DFT results

Q: What does DFT-PBEsol give for TiW (P2₁/m) (+1.5% equibiaxial strain in (001), other strain components zero)?
A: The lowest zone-center optical phonon frequency (negative if imaginary) is 128.1 cm⁻¹.

In experiments on Si3N4 (phase not stated), the electronic permittivity is 4.
Q: What does DFT-PBE give for cubic Si₃N₄?
A: The lowest zone-center optical phonon frequency (negative if imaginary) is 304.6 cm⁻¹ and the average high-frequency dielectric constant is 5.294.

Q: What does DFT-PBEsol give for ordered Si₀.₅Ge₀.₅ (P3̄m1) (+2.4% equibiaxial strain in (0001), other strain components zero)?
A: The lowest zone-center optical phonon frequency (negative if imaginary) is 54.35 cm⁻¹.

Task: estimate the rigid-ion Morse (force field) result for BaSr2Ti3O9 (Cmmm).
Answer: lowest zone-center optical phonon frequency (negative if imaginary) 94.31 cm⁻¹

Q: What does DFT-PBE give for BaI2 (Fm-3m)?
A: The lowest zone-center optical phonon frequency (negative if imaginary) is 70.84 cm⁻¹, the average high-frequency dielectric constant is 3.765, the long-wavelength index of refraction (isotropic average) is 1.940 and the Δn (ne − no) is 0.000.

Task: estimate the Tersoff (force field) result for 4H-SiC (at 5 GPa).
Answer: lowest zone-center optical phonon frequency (negative if imaginary) 216.3 cm⁻¹

Q: What does DFT (LDA) give for Ge₃C (P6̄m2)?
A: The lowest zone-center optical phonon frequency (negative if imaginary) is 54.59 cm⁻¹.

Q: What does DFT-PBEsol give for Ba₂ScTaO₆ (P4/mmm) (in the Ba₂AlTaO₆ lattice)?
A: The lowest zone-center optical phonon frequency (negative if imaginary) is 76.99 cm⁻¹.

Q: What does DFT-r2SCAN give for ordered Cd₀.₅Zn₀.₅S (P3m1) (-4.5% equibiaxial strain in (0001), other strain components zero)?
A: The lowest zone-center optical phonon frequency (negative if imaginary) is 16.90 cm⁻¹, the average high-frequency dielectric constant is 5.569 and the long-wavelength index of refraction (isotropic average) is 2.360.

Task: estimate the MACE-MPA-0 (machine-learned potential) result for ordered Ca₀.₅Sr₀.₅HfO₃ (P4/mmm).
Answer: lowest zone-center optical phonon frequency (negative if imaginary) -134.6 cm⁻¹

Task: estimate the vdW-DF2 result for Cd₃SeTe₂ (P3m1) (-3.6% axial strain in the [0001] direction).
Answer: lowest zone-center optical phonon frequency (negative if imaginary) 14.42 cm⁻¹

Task: estimate the PET-MAD-S 1.6 (machine-learned potential) result for ordered Cd₀.₅Hg₀.₅S (R3m).
Answer: lowest zone-center optical phonon frequency (negative if imaginary) 25.77 cm⁻¹